Formula  Symmetry  Method  Remark  Result
MgV2Ru3  P4/mmm, tetragonal  r2SCAN  -  magnetic moment 0.0 μ_B/atom
La3Mg2  I4/mmm  optB86b-vdW  -  ΔHf -0.1 eV/atom
Sc3GaO6  R-3, rhombohedral  HSE06  -  smallest HSE06 direct gap between the first and second conduction bands near the band edge (up to 5 eV) 0.15 eV
Ba24Sr7PrO32  R3m, rhombohedral  r2SCAN0  4f moments left out  magnetic moment 0.0 μ_B/atom
Hf15ZrC8N8 (001) surface  P1, triclinic  r2SCAN  -  surface energy per unit area 2.5 J/m2
SmMnB4  Pbam  r2SCAN  4f moments left out  maximum local moment m_max 2.42 μB; magnetization 0.00 T; Fermi-level spin polarization magnitude 0.00 %; energy advantage of parallel spin alignment over the best alternative arrangement -27 meV per magnetic atom
ZrMoN2 (012) surface  Pnma, orthorhombic  r2SCAN  -  surface energy per unit area 2.2 J/m2
Ag3PO4  P-43n  r2SCAN  -  elongation of the Wulff shape 1; equilibrium crystal shape (ECS) flatness 1; Wulff area fraction of the main facet family 87 %; weighted surface energy of the Wulff shape 0.47 J/m2; formation energy of a 5 nm nanoparticle -1.171 eV/atom; equilibrium morphology sphericity 0.93
Pt2InSe3  P-3m1, trigonal  r2SCAN  -  density ρ 9.47 g/cm³; energy above the lowest-energy combination of other phases 13 meV/atom; energy of cohesion 4.07 eV/atom; Fermi-level density of states 0.23 per eV per atom
W7Mo5  Cmmm, orthorhombic  r2SCAN  -  ΔHf 0.0 eV/atom
In5Ge  Cmmm  r2SCAN+rVV10  -  ΔHf 0.1 eV/atom
MnFeGaO4  Imma  r2SCAN+U  -  theoretical direct gap Eg^dir 1.50 eV